Within r²SCAN, a Zn atom (bonded to 4 O at 1.97 to 2.06 Å) in amorphous InGaZnO₄ generated with a cooling rate of 270 K/ps (defect-free, melt-quenched sample 4) (remark: such values missed their lab check; a learned potential made the glass) is found to have a ⁶⁷Zn quadrupolar coupling constant C_Q of 17.1 MHz and an EFG tensor asymmetry of 0.38.

A Zn atom (bonded to 4 O at 1.91 to 2.04 Å) in amorphous InGaZnO_x (In/Ga/Zn molar ratio 4/2/3) (defect-free, melt-quenched sample 5) was studied in HSE06 on r2SCAN geometries (remark: such values missed their lab check; a learned potential made the glass), where its ⁶⁷Zn quadrupolar coupling constant C_Q equals -19.3 MHz.